Q: What does r2SCAN+rVV10 give for Ti2MnFeIr2Al2 in P-4m2?
A: The density of states within about 0.2 eV of the Fermi level is 0.541 states/eV per atom, the spin polarisation near the Fermi level is 2.18 % and the largest spin moment on one atom is 3.589 μB.

Task: estimate the HSE06 hybrid DFT result for NiAuBa2Sb2 in P-6m2.
Answer: density of states within about 0.2 eV of the Fermi level 0.237 states/eV per atom, shear modulus (Hill average) 23.35 GPa, Young's modulus (Hill average) 60.90 GPa, elastic constant C11 96.93 GPa, elastic constant C12 60.45 GPa and elastic constant C13 24.16 GPa

Task: estimate the DFT (PBEsol) result for VWCN in P3m1 (+1.6% uniaxial strain along [1-100], other dimensions held).
Answer: density of states within about 0.2 eV of the Fermi level 0.559 states/eV per atom, energy relative to the unstrained cell 4.118 meV/atom and uniaxial stress, positive in tension 8.536 GPa

Q: What does HSE06 hybrid DFT give for LiS8 in Cm (at p = 4.5 GPa)?
A: The density of states within about 0.2 eV of the Fermi level is 0.147 states/eV per atom.

Q: What does DFT (PBEsol) give for Ag2SmGe2 in I4/mmm?
A: The density of states within about 0.2 eV of the Fermi level is 2.358 states/eV per atom, the spin polarisation near the Fermi level is 88.27 % and the largest spin moment on one atom is 5.419 μB.

Task: estimate the DFT-LDA result for IrTa4 in I4/m.
Answer: density of states within about 0.2 eV of the Fermi level 0.586 states/eV per atom

Q: What does r2SCAN+SOC give for BaZnCd6 in P4/mmm (+1% biaxial strain in the (110) plane)?
A: The density of states within about 0.2 eV of the Fermi level is 0.457 states/eV per atom.

Task: estimate the HSE06 hybrid DFT result for Al4N2AsSb in Pmm2 (+2% biaxial strain in the (100) plane, other dimensions held).
Answer: density of states within about 0.2 eV of the Fermi level 0.138 states/eV per atom

Q: What does AM05 give for La4Ge2SSe in Cmmm (at 2 GPa)?
A: The density of states within about 0.2 eV of the Fermi level is 0.302 states/eV per atom.

Task: estimate the DFT-LDA result for Au3Pt4Cr in I4/mmm.
Answer: density of states within about 0.2 eV of the Fermi level 0.819 states/eV per atom, spin polarisation near the Fermi level 27.83 % and largest spin moment on one atom 2.490 μB

Q: What does r2SCAN meta-GGA give for Ni2PdCoSi4 in Pm?
A: The density of states within about 0.2 eV of the Fermi level is 0.246 states/eV per atom.

Task: estimate the r2SCAN+rVV10 result for B2 IrAl in Pm-3m (+1.5% biaxial strain in the (111) plane) (remark: doubtful).
Answer: density of states within about 0.2 eV of the Fermi level 0.271 states/eV per atom and mean Fermi velocity 4.432 10⁵ m/s

Q: What does LAK give for Al6Cu3Rh in P3m1 (remark: doubtful: the cell isn't fully relaxed)?
A: The density of states within about 0.2 eV of the Fermi level is 0.162 states/eV per atom.

Q: What does r2SCAN meta-GGA give for RhAgCu5Al in Pmm2 (+3.38% shear strain between [010] and [001])?
A: The density of states within about 0.2 eV of the Fermi level is 0.376 states/eV per atom, the energy relative to the unstrained cell is 2.322 meV/atom and the shear stress is 1.730 GPa.

Q: What does r2SCAN meta-GGA give for Nb3Se in Pm-3n (cell parameters taken from Nb3Te)?
A: The density of states within about 0.2 eV of the Fermi level is 0.555 states/eV per atom.

Task: estimate the OFR2 result for NbSe in P-6m2 (on the lattice of NbS).
Answer: density of states within about 0.2 eV of the Fermi level 0.541 states/eV per atom and mean Fermi velocity 5.814 10⁵ m/s